First-principles data

Ge5Si9C2 (space group Pm), neutral Si vacancy (site 8 of 9), 32-atom cell, from the pure elements / SOGGA11 (remark: doubtful: it includes the strain energy of another functional's geometry) / E_form: 1.52 eV
Tl2PbZrS4 (space group C2/c), neutral Li interstitial, 32-atom cell, from the pure elements / optB88-vdW (remark: doubtful: it includes the strain energy of another functional's geometry) / E_form: 0.07 eV
Sr₂MgZnBi₄ (space group C2), neutral vacancy on the Mg sublattice (V_Mg), 32-atom host supercell, chemical potentials taken from the elemental phases / DFT (PBEsol) / E_form: 1.18 eV
LaN₂ (space group I4/mmm), neutral vacancy on the N sublattice (V_N), La-rich limit, 24-atom supercell / LAK (remark: doubtful: it includes the strain energy of another functional's geometry) / E_form: -2.06 eV
Cr₄GeSe₈ (space group F4̄3m), neutral Ge-on-Se antisite defect (Ge_Se) (3-fold site), 26-atom host supercell, chemical potentials taken from the elemental phases / HSE06 hybrid DFT (remark: doubtful: it includes the strain energy of another functional's geometry) / E_form: 3.54 eV
YMnCrSi₂ (space group I4̄m2), neutral C in an interstitial position (Cᵢ), 25-atom host supercell, chemical potentials taken from the elemental phases / PET-OMat-S (machine-learned potential) / E_form: 0.26 eV
Hf₃Zr₂CN₄ (space group R3m), neutral C-on-N antisite defect (C_N) (site 2 of 4), 30-atom host supercell, chemical potentials taken from the elemental phases / r²SCAN+D3(BJ)-ATM / E_form: 1.53 eV
CrIr5 (space group Amm2), neutral Cr vacancy, 36-atom cell, Cr-rich / HSE06 hybrid DFT (remark: doubtful: it includes the strain energy of another functional's geometry) / E_form: 1.66 eV
Ga₄AlP₃Sb₂ (space group Cm), neutral interstitial Ga (Gaᵢ), 30-atom host supercell, chemical potentials taken from the elemental phases / DFT-LDA (remark: doubtful: it includes the strain energy of another functional's geometry) / E_form: 2.10 eV
SnGe (space group P6̄m2), neutral Cu in an interstitial position (Cuᵢ), Ge-rich limit, 36-atom supercell / HSE06 hybrid DFT (remark: doubtful: it includes the strain energy of another functional's geometry) / E_form: 1.22 eV
Fe₁₅Si (space group Pm3̄m), neutral Si-on-Fe antisite defect (Si_Fe) (site 1 of 4), Fe-rich limit, 32-atom supercell / DFT (PBEsol) / E_form: 0.07 eV
Y₂Sc₂BBr₅ (space group C2/m), neutral Sc-on-Y antisite defect (Sc_Y), 30-atom host supercell, chemical potentials taken from the elemental phases / MACE-MPA-0 (machine-learned potential) / E_form: 0.19 eV
SrLaAg₂Ge₂ (space group P3̄m1), neutral H in an interstitial position (Hᵢ), 24-atom host supercell, chemical potentials taken from the elemental phases / HSE06 hybrid DFT (remark: doubtful: it includes the strain energy of another functional's geometry) / E_form: -0.35 eV
RbNaIrF₆ (space group P312), neutral Li in an interstitial position (Liᵢ), 27-atom host supercell, chemical potentials taken from the elemental phases / r2SCAN meta-GGA (remark: doubtful) / E_form: -3.48 eV
BaSr₇Ti₈O₂₄ (space group Pm3̄m), neutral vacancy on the Sr sublattice (V_Sr) (site 3 of 3), 40-atom host supercell, chemical potentials taken from the elemental phases / rSCAN (remark: doubtful: it includes the strain energy of another functional's geometry) / E_form: 9.64 eV
TaFePt₂ (space group I4/mmm), neutral Pt-on-Fe antisite defect (Pt_Fe), 36-atom host supercell, chemical potentials taken from the elemental phases / OFR2 (remark: doubtful: it includes the strain energy of another functional's geometry) / E_form: -0.55 eV
In₄Ga₄SeTe₇ (space group Pm), neutral Se-on-Ga antisite defect (Se_Ga) (site 3 of 4), 32-atom host supercell, chemical potentials taken from the elemental phases / PET-MAD-S 1.6 (machine-learned potential) (remark: doubtful: it includes the strain energy of another functional's geometry) / E_form: 1.97 eV
MgZn₅S₃Te₃ (space group P3m1), neutral vacancy on the Zn sublattice (V_Zn) (site 1 of 5), 36-atom host supercell, chemical potentials taken from the elemental phases / r²SCAN+D3(BJ)-ATM / E_form: 2.63 eV
TaNb2W5 (space group I4/mmm), neutral W vacancy (next to 4 Nb, 2 Ta and 2 W), 32-atom cell, from the pure elements / HSE06 hybrid DFT (remark: doubtful: it includes the strain energy of another functional's geometry) / E_form: 3.90 eV
Ta₃W₃Mo (space group Cm), neutral vacancy on the Ta sublattice (V_Ta) (site 3 of 3), 28-atom host supercell, chemical potentials taken from the elemental phases / BEEF-vdW (remark: doubtful: it includes the strain energy of another functional's geometry) / E_form: 3.79 eV
NbWMo₂Se₈ (space group Imm2), neutral vacancy on the Se sublattice (V_Se) (site 3 of 4), 24-atom host supercell, chemical potentials taken from the elemental phases / PET-MAD-S 1.6 (machine-learned potential) (remark: doubtful: it includes the strain energy of another functional's geometry) / E_form: 2.98 eV
Nb₃Mo (space group P4/mmm), neutral vacancy on the Nb sublattice (V_Nb) (next to 4 Mo and 4 Nb), Mo-rich limit, 32-atom supercell / HSE06 hybrid DFT (remark: doubtful: it includes the strain energy of another functional's geometry) / E_form: 3.59 eV
Y₂Pd₄CuGa₃ (space group P4̄m2), neutral Ga-on-Cu antisite defect (Ga_Cu), 40-atom host supercell, chemical potentials taken from the elemental phases / DFT (PBEsol) / E_form: -0.77 eV
TiAuZnGa (space group Pmmm), neutral Ga-on-Au antisite, 32-atom cell, from the pure elements / DFT-LDA (remark: doubtful: it includes the strain energy of another functional's geometry) / E_form: -0.26 eV